Simulation summary

| crystal | method | remark | sample-to-sample σ of the long-range E$_{m}$ referenced to the deepest site, q = +1 [eV] |
|---|---|---|---|
| a-SnO$_{2}$ with interstitial H | r²SCAN | a learned potential made the glass; the activation energy is too high, to judge by measurements on In-Ga-Zn oxides | 0.16 |